Calculated properties

[PET-OMat-S (machine-learned potential)] In2AlN3 (Cmc21): formation energy = -0.5 eV per atom
[SevenNet-l3i5+D3(BJ) (machine-learned potential)] HfZr3O8 (C2/m): formation energy = -3.4 eV per atom
[LDA] LiSi2N3 (Cmc21): formation energy = -1.5 eV per atom
[PET-OMat-S (machine-learned potential)] In2Ga2AlAs5 (Cm): formation energy = -0.3 eV per atom
[AM05] CdSiCS (P3m1) (remark: doubtful: it includes the strain energy of another functional's geometry): formation energy = 0.1 eV per atom
[PBE] In3Al3AsPSb4 (Cm): formation energy = -0.1 eV per atom
[PBE] Ta2TiVO8 (Cm) (remark: doubtful: it includes the strain energy of another functional's geometry): formation energy = -2.8 eV per atom
[optB88-vdW] Ni3PtGeSi3 (Pm) (remark: doubtful: it includes the strain energy of another functional's geometry): formation energy = -0.4 eV per atom
[PBE+D3(BJ)] NbMoSe4 (Pmma): formation energy = -0.8 eV per atom
[PBE+D3(BJ)] Ga8Te4SeS3 (P3m1): formation energy = -0.4 eV per atom
[r2SCAN] PtPdSi2 (Pmn21) (remark: doubtful: it includes the strain energy of another functional's geometry): formation energy = -0.6 eV per atom
[PET-OMAD-S (machine-learned potential)] AuIn2AgSn (Amm2): formation energy = 0.0 eV per atom
[rSCAN] Ba2S3 (I41md) (remark: doubtful: it includes the strain energy of another functional's geometry): formation energy = -1.9 eV per atom
[LDA] zinc-blende ZnS (F-43m) (remark: doubtful: it includes the strain energy of another functional's geometry): formation energy = -0.9 eV per atom [experiment: formation enthalpy = -49.2 kcal/mol (zinc blende, 298 K)]
[PET-MAD-S 1.6 (machine-learned potential)] SnPt2Se6 (C2/m) (remark: doubtful: it includes the strain energy of another functional's geometry): formation energy = -0.4 eV per atom
[SevenNet-0 (machine-learned potential)] Sr2ZrTiO6 (P4/mmm): formation energy = -3.2 eV per atom